Crystal & Symmetry & System & Theory & Remark & Result \\
\hline
a free-standing (001) film of 5 cation layers cut from α-PbO2-type (Pbcn) TiO2 & - & indexed on a 4.5 × 5.5 × 4.9 Å cell, bare & one-shot HSE06 on r²SCAN+rVV10 orbitals and geometries & not checked against measurements; the k-mesh can miss a band edge & average ionization potential of the two surfaces 7.90 eV \\
rutile GeO$_2$ & - & germanium vacancy ($\mathrm{V_{Ge}}$), charge -2, spin 1, about Ci symmetry, nucleus: O with 2 Ge at 1.77 to 1.78 Å, 2.77 Å from the atom with the most spin, mean of 2 alike & PBEsol on HSE06 geometries & the sign means little, as η is near 1 & eQV_zz/h at the ¹⁷O nucleus -5.93 MHz \\
InP (indium phosphide) & No. 216 & ISF lying in the (111) plane, biaxially compressed by 2% in the plane, recurring with a period of 48 Å & HSE06 on r²SCAN geometries & not checked against measurements & computed band gap of the perfect crystal 1.414 eV \\
CHCHCCH_ads on rhodium (211) & - & - & RPBE//rev-vdW-DF2 & the same calculation in rev-vdW-DF2 missed its lab check & E$_f$ (vs. CH$_4$(g), H$_2$(g)) 5.16 eV \\
Mo & No. 229 & substitutional calcium ($\mathrm{Ca_{Mo}}$) & DFT-r2SCAN & - & relaxation volume in a 216-site supercell 6.1 Å^3; nearest defect atom–Mo distance 2.81 Å; QTAIM charge of the Ca defect atom 1.05 e \\
isolated neutral Mg–Nb atom pair & - & pair energy minus the sum of the isolated-atom energies, lowest state found & scalar-relativistic ωB97M-V & not checked against measurements & energy relative to the separated atoms at R = 1.8 Å 4.841 eV; energy relative to the separated atoms at R = 2 Å 2.153 eV; energy relative to the separated atoms at R = 2.2 Å 0.787 eV; energy relative to the separated atoms at R = 2.4 Å 0.145 eV; energy relative to the separated atoms at R = 2.6 Å -0.213 eV \\
wurtzite ZnO with Na on 25% of the cation sites and Ga on 25% of the cation sites & - & stress-free, one quasi-random Zn24Na12Ga12O48 cell & DFT-HSE06 & this method missed its lab check & computed band-gap energy (counting any defect levels) 1.60 eV \\
gas-phase dissociation PMe3 → PMe2 + CH3 & - & - & PBE0-D3(BJ)//ωB97X-D3(BJ) & not checked against measurements & energy required to break the bond at T = 0 K 3.02 eV \\
HfO$_2$ (hafnium oxide) & No. 29 & interstitial oxygen ($\mathrm{O_{i}}$), charge +1, spin 1/2, about C1 symmetry, nucleus: O with 3 Hf at 2.06 to 2.16 Å, 3.38 Å from the atom with the most spin & r²SCAN on HSE06 geometries & this charge is never the stable one; the electron may be partly the host's own; in a test radical the isotropic part was over 25% off the all-electron value & ¹⁷O Fermi contact term -6.14 MHz; electron–nuclear dipolar coupling constant T for ¹⁷O (A∥ = A$_{iso}$ + 2T) -5.23 MHz \\
ZnInGaO$_4$ (zinc indium gallium oxide) & No. 160 & tin-for-zinc substitution ($\mathrm{Sn_{Zn}}$), dopant-favourable growth limit, (Δμ_Sn, Δμ_Zn) = (0, -0.48) eV with respect to the elements & r²SCAN with HSE06 band edges & not checked against measurements & charge-state +2 formation energy (E$_F$ at the VB maximum) -4.86 eV; formation energy with the Fermi level at midgap -1.83 eV \\
MoSi$_2$ (molybdenum silicide) & - & [001] step on the (110) surface, C11b structure, unreconstructed, one layer high, from the vicinal (320) surface with terraces 11.3 Å wide, mean over the Si atoms with 8 neighbours within 3.13 Å & DFT-PBEsol & - & outward relaxation perpendicular to the vicinal surface relative to the bulk-terminated position -0.02 Å; average bond length change relative to bulk -0.3 % \\
F adatom on Ru(0001) & - & - & rev-vdW-DF2 & this method missed its lab check on binding energies & adsorption free energy in the harmonic approximation at 200 °C and 10 Pa -3.29 eV; adsorption free energy in the harmonic approximation at 300 °C and 10 Pa -3.09 eV; adsorption free energy in the harmonic approximation at 400 °C and 10 Pa -2.89 eV \\
amorphous Al2O3 with 7.2 OH per nm² & - & reaction Si(nPr)Cl3 → SiC3H7Cl2* + Cl* (Si(nPr)Cl3 = trichloro(propyl)silane), 1.11 nm² cell, gas at 10 Pa & transition-state theory on r²SCAN+rVV10 & this method missed its lab check on sticking probabilities; includes a surface proton's move; one patch of a glass that a learned potential made; the slab has a lower form; with estimated vibrations & log10 of the pre-exponential factor for the reaction from the adsorbed state in s⁻¹ at 250 °C 12.5; log10[k(250 °C)/s⁻¹] for the adsorbed precursor state reacting 7.8 \\
dissociation step *CH$_3$C(N)NC → *CH$_3$CN + *CN on the (111) facet of Ir & - & - & rev-vdW-DF2 & this method missed its lab check & forward barrier E$_a$,fwd, referenced to the adsorbed reactant 0.96 eV \\
model ruthenium native oxide, disordered RuO$_2$ on Ru(0001), OH density 3.8 per nm² & - & MoOCl4 adsorbed, 1.57 nm² slab cell, gas phase at 10 Pa & transition-state theory on r²SCAN+rVV10 & not checked against measurements; includes a rearrangement of the surface; its electronic state is in doubt; one patch of a glass that a learned potential made; with estimated vibrations & log10 of the fractional coverage of physisorbed or chemisorbed intact molecules in equilibrium with the gas at 250 °C, not counting reactions 0.0 \\
a-In–Ga–Zn–O with cation ratio In:Ga:Zn = 2:1:3 & - & Zn atom (bonded to 4 O and 1 H; to 4 O without the defect; 2.04 Å from the defect) at an O vacancy holding two H (charge 0; as two H on metals; the missing O was bonded to 1 In and 2 Zn; nearest metals Zn at 2.2 Å, In at 2.2 Å, Zn at 2.4 Å, In at 2.9 Å and Zn at 3.2 Å) & DFT-r2SCAN & not checked against measurements; a learned potential made the glass; with the core hole its sign may differ & initial-state chemical shift of the Zn 1s binding energy from its mean in the defect-free film -0.12 eV; ΔE$_B$(Zn 1s, initial state) with respect to the same site in the defect-free cell -0.07 eV \\
amorphous ternary oxide containing indium and gallium in a mole ratio of 1 to 2 & - & O atom (neighbours Ga at 1.81 Å (which has 3 O), Ga at 2.04 Å (5 O), In at 2.19 Å (5 O); 2.83 Å from the defect) at an O vacancy (charge +1; the missing O was bonded to 4 Ga; nearest metals Ga at 1.9 Å, Ga at 2.3 Å, Ga at 2.3 Å, Ga at 2.4 Å and Ga at 3.2 Å) & LAK on r²SCAN geometries & not checked against measurements; a learned potential made the glass; this form is never the stable one in HSE06 & isotropic ¹⁷O hyperfine constant a$_{iso}$ -30.4 MHz; oxygen-17 principal hyperfine parameter A of smallest magnitude -16.4 MHz; principal value of A(¹⁷O) with the second-largest magnitude -17.2 MHz; principal value of A(¹⁷O) with the largest magnitude -57.5 MHz \\
beta-Ga$_2$O$_3$ & No. 12 & nickel-for-gallium substitution ($\mathrm{Ni_{Ga}}$), 6-fold O-coordinated Ga site, mean distance 2.00 Å, total magnetic moment 1 μB for q = 0 and 2 μB for q = -1 & DD-r²SCAN + one-dimensional multiphonon theory with HSE06 coupling & depends on where the coupling is taken; such values missed their lab check badly, and real capture can be far faster & electron capture cross-section σ$_n$ at 300 K via direct multiphonon emission, defect charge q = 0 before capture 1.6e-24 cm² \\
amorphous SiO$_2$ surface at a coverage of 4.1 OH per nm² & - & C atom (in C6H20AlN3; bonded to 3 H and N; C-N 1.45 Å; one of 2 alike) of reacted Al(NMe2)3 (turned into C6H20AlN3 (with H2 from the slab, on O)), areal coverage of 0.69 per square nanometer & PBEsol ΔSCF on r²SCAN+rVV10 geometries & its lab check passed, but had no case like this; one small patch, and a learned potential made the glass; the surface is metastable, as it has a lower form; other products may be lower & BE(C 1s) relative to E$_{vac}$ of the surface prior to adsorption (single-line experimental calibration) 291.04 eV \\
Br⁻ formation from gaseous VOBr$_3$ by electron-induced ion-pair dissociation, leaving VOBr$_2$⁺ & - & - & CCSD(T)//ωB97X-D3(BJ) & not checked against measurements; some of this molecule's thresholds have a large triples correction & thermochemical threshold at 0 K 8.96 eV \\
NiSi (nickel silicide) & No. 62 & random distribution of interstitial oxygen, 3.1 defects per 100 lattice sites & r²SCAN on PBEsol geometries & a cell changed shape, which a film might not allow & N(E$_F$) 0.26 states/(eV atom) \\
c-BN & - & sodium-for-boron substitution ($\mathrm{Na_{B}}$) & DD-RSH-CAM & - & zero-phonon line for electron capture in charge state -1 3.75 eV; d$_{FC}$ (electron capture, initial charge state -1) 0.68 eV; avg. phonon energy (e⁻ capture at q = -1) 131 meV; lower bound to the Huang-Rhys S factor for electron capture at a centre in charge state -1 5.2; classical barrier for nonradiative electron capture in the -1 charge state 3.42 eV; E$_{em}$ (radiative e⁻ capture, initial charge -1) 3.06 eV \\
the gas-phase dissociation IrH(chd) → IrH + chd & - & chd: 1,3-cyclohexadiene & PBE0-D3(BJ)//ωB97X-D3(BJ) & not checked against measurements & energy required to break the bond at T = 0 K 3.10 eV \\
hydrolysis of the Si-Si bond in SiHF$_2$-SiH$_3$ (a cluster model of silicon) in aqueous solution & - & pure water, 3 explicit water molecules added, via the associative pathway & r²SCAN-D4/SMD//B3LYP-D4 & this method missed its lab check & Gibbs energy of activation at 25 °C taken as the largest increase from the reactants or any preceding minimum 73.2 kJ/mol; log₁₀(k$_{TST}$/s⁻¹) per bond (pure H₂O, 25 °C) 0.0 \\
PdF$_2$ (palladium fluoride) & No. 61 & - & r²SCAN+rVV10//rev-vdW-DF2 & not checked against measurements; counts from a falsely ferromagnetic state of an element; open d shells are described poorly without a U & enthalpy of formation at 298 K from solid Pd and F$_2$ gas at 1 bar (harmonic approximation) -1.436 eV/atom \\
β-Si$_3$N$_4$ & - & iridium-for-silicon substitution ($\mathrm{Ir_{Si}}$), N↑ − N↓ equivalent to 1 μB at q = 0 and 2 μB at q = -1 & DFT-r2SCAN & the spin is unsure; such energies were too low in their lab check & vertical emission energy for radiative capture of an electron by the defect in charge state 0 2.05 eV; vertical absorption energy for exciting an electron from the defect at charge -1 to the conduction band 3.42 eV; vertical emission energy for radiative capture of a hole by the defect in charge state -1 1.57 eV; vertical valence-band-to-defect transition energy, initial charge 0 2.94 eV \\
fluorine abstraction from adsorbed Al(N(CH$_3$)$_2$)2F by the aluminum/cobalt-terminated (110) face of CoAl to leave Al(N(CH$_3$)$_2$)2 and F on the surface & - & - & harmonic transition-state theory on optB88-vdW//rev-vdW-DF2 & the same calculation in rev-vdW-DF2 missed its lab check on barriers & decadic logarithm of the forward rate coefficient in s⁻¹ at 200 °C 3.0; decadic logarithm of the forward rate coefficient in s⁻¹ at 300 °C 4.9; decadic logarithm of the forward rate coefficient in s⁻¹ at 400 °C 6.2; log10 of the backward rate constant in site⁻¹ s⁻¹ at 300 °C and unit coverages 12.1; common logarithm of the reaction probability per molecule striking the surface from the gas at 300 °C 0.0 \\
CNH* → NH* + C* on the Si-terminated (011) surface of MnP-type RhSi (b < a < c) & - & - & harmonic transition-state theory on rev-vdW-DF2 & this method missed its lab check on barriers; the barrier may be too low, as DFT didn't follow the whole path & decadic logarithm of the forward rate coefficient in s⁻¹ at 200 °C -11.4; decadic logarithm of the forward rate coefficient in s⁻¹ at 300 °C -7.1; decadic logarithm of the forward rate coefficient in s⁻¹ at 400 °C -4.0; log10 of the backward rate constant in site⁻¹ s⁻¹ at 300 °C and unit coverages 4.2 \\
(3 NH$_2$ + 1 NH$_3$) per 4 top Al atoms on AlN(0001) & - & reaction N-H* + MoCl5 → N-MoCl4* + HCl, 1.00 nm² slab cell, gas phase at 10 Pa & transition-state theory on optB88-vdW//r²SCAN+rVV10 & not checked against measurements; other bonds change too; the polar slab has an unscreened field & E$_a$,des of the gaseous product at 250 °C (Arrhenius) 0.39 eV; log10 of the desorption rate constant of the gaseous product in s⁻¹ at 250 °C 10.7 \\
one Cl solute atom at a substitutional site 3.4 Å under the FM Ni(100) surface & - & - & rev-vdW-DF2 & this method missed its lab check on pure metals & substitution energy with Cl referenced to HCl(g) − ½ H$_2$(g) and Ni to ferromagnetic bulk Ni 2.81 eV; segregation energy E$_{seg}$ with respect to the same type of site at a depth of 5.2 Å (negative if this site is favoured) 0.00 eV \\
Cl-covered Ge(100) at 4.7 Cl atoms/nm², starting from the clean p(2×2) buckled-dimer surface & - & reaction HCl(g) → Cl(surface) + 1/2 H2(g), 1.28 nm² supercell & rev-vdW-DF2//r²SCAN+rVV10 & r2SCAN+rVV10 missed its lab check on metals & average reaction energy from zero to this coverage -1.12 eV \\
gas-phase DEA channel InCl$_3$(PH$_3$) + e⁻ → InCl$_3$⁻ + PH$_3$ & - & - & r²SCAN-D4//ωB97X-D3(BJ) & not checked against measurements & thermochemical threshold at 0 K -1.82 eV \\